Computed values

Calculations on C15H15N3S in P-1 with hybrid DFT (HSE06) yield a computed band gap of 3.36 eV.